{"compound": "amorphous In-Ga-Zn oxide (In:Ga:Zn = 2:1:1)", "system": "mean spectrum of 8 random O atoms, defect-free, quenched sample 3, 1 eV broadening, energy scale calibrated to ZnO's measured peak", "method": "r2SCAN with a full core hole", "remark": "not checked against measurements; a learned potential made the glass", "maximum cross-section σ_max of the 1st of 2 O K-edge absorption peaks [Mb]": 0.90, "peak absorption cross section at the oxygen K edge (2nd peak out of 2) [Mb]": 0.75}
{"compound": "amorphous InGaZnO4", "system": "O atom (neighbours Ga at 1.92 Å (which has 5 O), Zn at 1.98 Å (5 O), Zn at 2.02 Å (4 O), In at 2.24 Å (6 O)), defect-free, quenched sample 7, rearranged to a lower form, 1 eV broadening, energy scale calibrated to ZnO's measured peak", "method": "r2SCAN with a full core hole", "remark": "not checked against measurements; a learned potential made the glass", "maximum cross-section σ_max of the 1st of 3 O K-edge absorption peaks [Mb]": 1.25, "peak absorption cross section at the oxygen K edge (2nd peak out of 3) [Mb]": 0.57, "O K-edge XAS peak height (absolute cross section, 3rd of 3 peaks) [Mb]": 0.76}
{"compound": "In-Ga-Zn oxide (amorphous, 10:1:1 metal atomic ratio)", "system": "O atom (neighbours Zn at 1.93 Å (which has 4 O), In at 2.05 Å (5 O), In at 2.08 Å (6 O)), defect-free, melt-quenched sample 1, broadened by 1 eV, energy scale aligned to the experimental peak of ZnO", "method": "LAK with a full core hole on r2SCAN geometries", "remark": "not checked against measurements; a learned potential made the glass", "maximum cross-section σ_max of the 1st of 3 O K-edge absorption peaks [Mb]": 1.00, "peak absorption cross section at the oxygen K edge (2nd peak out of 3) [Mb]": 0.78, "O K-edge XAS peak height (absolute cross section, 3rd of 3 peaks) [Mb]": 0.73}
{"compound": "In-Ga-Zn oxide (amorphous, 1:1:2 metal atomic ratio)", "system": "O atom (neighbours Ga at 1.83 Å (which has 4 O), Zn at 2.16 Å (5 O), Zn at 2.18 Å (5 O), In at 2.19 Å (5 O); 3.35 Å from the defect) at an O vacancy (charge +2; the missing O was bonded to 2 In and 2 Zn; nearest metals Zn at 1.7 Å, In at 2.6 Å, Ga at 3.0 Å, Zn at 3.1 Å and Zn at 3.2 Å), broadening = 1 eV, energy calibrated to expt. ZnO peak", "method": "r2SCAN with a full core hole", "remark": "not checked against measurements; a learned potential made the glass; includes a lasting rearrangement of the glass", "maximum cross-section σ_max of the 1st of 3 O K-edge absorption peaks [Mb]": 1.02, "peak absorption cross section at the oxygen K edge (2nd peak out of 3) [Mb]": 0.45, "O K-edge XAS peak height (absolute cross section, 3rd of 3 peaks) [Mb]": 0.44}
{"compound": "In-Ga-Zn oxide (amorphous, 2:1:2 metal atomic ratio)", "system": "O atom (neighbours In at 2.03 Å (which has 4 O), In at 2.12 Å (5 O), In at 2.25 Å (5 O), In at 2.30 Å (6 O); 1.85 Å from the defect) at an O vacancy (charge +2; the missing O was bonded to 2 In and 1 Zn; nearest metals In at 2.3 Å, In at 2.4 Å, Zn at 2.8 Å, In at 2.8 Å and In at 3.1 Å), broadening = 1 eV, energy calibrated to expt. ZnO peak", "method": "r2SCAN with half a core hole", "remark": "not checked against measurements; a learned potential made the glass", "maximum cross-section σ_max of the 1st of 3 O K-edge absorption peaks [Mb]": 1.33, "peak absorption cross section at the oxygen K edge (2nd peak out of 3) [Mb]": 0.69, "O K-edge XAS peak height (absolute cross section, 3rd of 3 peaks) [Mb]": 0.65}
{"compound": "In-Ga-O in the amorphous phase (In:Ga at. ratio 1:1)", "system": "O atom (neighbours In at 2.09 Å (which has 6 O), In at 2.10 Å (6 O), In at 2.13 Å (5 O)), defect-free, melt-quenched sample 3, broadened by 1 eV, energy scale aligned to the experimental peak of ZnO", "method": "LAK with a full core hole on r2SCAN geometries", "remark": "not checked against measurements; a learned potential made the glass", "maximum cross-section σ_max of the 1st of 3 O K-edge absorption peaks [Mb]": 1.19, "peak absorption cross section at the oxygen K edge (2nd peak out of 3) [Mb]": 0.81, "O K-edge XAS peak height (absolute cross section, 3rd of 3 peaks) [Mb]": 0.48}
{"compound": "amorphous In-Ga-Zn oxide (In:Ga:Zn = 1:1:4)", "system": "O atom (neighbours Ga at 1.90 Å (which has 4 O), Zn at 1.94 Å (4 O), Zn at 1.98 Å (3 O), Zn at 2.05 Å (3 O); 3.17 Å from the defect) at an O vacancy (charge 0; the missing O was bonded to 4 Zn; nearest metals Zn at 1.5 Å, Zn at 1.8 Å, Zn at 1.9 Å, Zn at 3.2 Å and Zn at 3.3 Å), 1 eV broadening, energy scale calibrated to ZnO's measured peak", "method": "r2SCAN with half a core hole", "remark": "not checked against measurements; a learned potential made the glass", "maximum cross-section σ_max of the 1st of 4 O K-edge absorption peaks [Mb]": 0.92, "peak absorption cross section at the oxygen K edge (2nd peak out of 4) [Mb]": 1.07, "O K-edge XAS peak height (absolute cross section, 3rd of 4 peaks) [Mb]": 1.19, "O K-edge XAS intensity at the top of peak 4 of 4 (as a cross section) [Mb]": 0.50}
{"compound": "Ga2O3 (amorphous)", "system": "O atom (neighbours Ga at 1.81 Å (which has 5 O), Ga at 1.84 Å (4 O), Ga at 1.88 Å (5 O)), defect-free, melt-quenched sample 1, broadened by 1 eV, energy scale aligned to the experimental peak of ZnO", "method": "r2SCAN with half a core hole", "remark": "not checked against measurements; a learned potential made the glass", "maximum cross-section σ_max of the 1st of 2 O K-edge absorption peaks [Mb]": 0.71, "peak absorption cross section at the oxygen K edge (2nd peak out of 2) [Mb]": 1.69}
{"compound": "In-Ga-Zn oxide (amorphous, 1:2:1 metal atomic ratio)", "system": "O atom (neighbours Ga at 1.82 Å (which has 4 O), Zn at 1.93 Å (4 O), In at 2.18 Å (6 O), Zn at 2.37 Å (5 O)), defect-free, melt-quenched sample 3, broadened by 1 eV, energy scale aligned to the experimental peak of ZnO", "method": "r2SCAN with half a core hole", "remark": "not checked against measurements; a learned potential made the glass", "maximum cross-section σ_max of the 1st of 3 O K-edge absorption peaks [Mb]": 0.84, "peak absorption cross section at the oxygen K edge (2nd peak out of 3) [Mb]": 1.12, "O K-edge XAS peak height (absolute cross section, 3rd of 3 peaks) [Mb]": 0.44}
{"compound": "amorphous In-Ga-Zn oxide (In:Ga:Zn = 5:1:3)", "system": "O atom (neighbours Zn at 1.86 Å (which has 4 O), In at 2.12 Å (5 O), In at 2.20 Å (6 O), Zn at 2.28 Å (5 O)), defect-free, quenched sample 1, 1 eV broadening, energy scale calibrated to ZnO's measured peak", "method": "LAK with a full core hole on r2SCAN geometries", "remark": "not checked against measurements; a learned potential made the glass", "maximum cross-section σ_max of the 1st of 3 O K-edge absorption peaks [Mb]": 1.10, "peak absorption cross section at the oxygen K edge (2nd peak out of 3) [Mb]": 0.70, "O K-edge XAS peak height (absolute cross section, 3rd of 3 peaks) [Mb]": 0.52}
{"compound": "In-Zn-O in the amorphous phase (In:Zn at. ratio 1:3)", "system": "O atom (neighbours Zn at 2.04 Å (which has 4 O), Zn at 2.04 Å (5 O), In at 2.14 Å (6 O), In at 2.16 Å (6 O)), defect-free, melt-quenched sample 3, broadened by 1 eV, energy scale aligned to the experimental peak of ZnO", "method": "r2SCAN with a full core hole", "remark": "not checked against measurements; a learned potential made the glass", "O K-edge XAS cross section at the maximum of the sole peak [Mb]": 0.97}
{"compound": "In-Ga-Zn oxide (amorphous, 1:3:2 metal atomic ratio)", "system": "O atom (of a hydroxyl; neighbours Ga at 1.97 Å (which has 4 O), Zn at 2.00 Å (4 O), Zn at 2.08 Å (4 O); H at 1.013 Å; 1.01 Å from the defect) at interstitial H (charge +1; as a hydroxyl; nearest metals Ga at 2.5 Å, Zn at 2.6 Å, Zn at 2.6 Å, Zn at 2.7 Å and Zn at 2.7 Å), broadening = 1 eV, energy calibrated to expt. ZnO peak", "method": "LAK with a full core hole on r2SCAN geometries", "remark": "not checked against measurements; a learned potential made the glass", "maximum cross-section σ_max of the 1st of 2 O K-edge absorption peaks [Mb]": 1.05, "peak absorption cross section at the oxygen K edge (2nd peak out of 2) [Mb]": 1.31}